DFT results

r2SCAN gives phosphorus replacing germanium (site 1 of 5) in Sn₃Si₅C₃Ge₅ in Pm (1 in 10) a DOS near EF (about ±0.4 eV) of 0.130 states/eV per atom.

BLYP predicts that aluminum replacing silicon (next to 4 Si) in GeSi₂ in Pmna (1 in 16) (remark: doubtful: it includes the strain energy of another functional's geometry) has a substitutional energy of 0.16 eV.

rev-vdW-DF2 predicts that the B1 thorium monocarbide (001) surface (10.6 Å film) (remark: doubtful: it includes the strain energy of another functional's geometry) has a γ_surf of 1.12 J/m².

r2SCAN gives tantalum replacing tungsten in Cr₂WV in P4/mmm (1 in 8) a substitutional energy of 0.16 eV.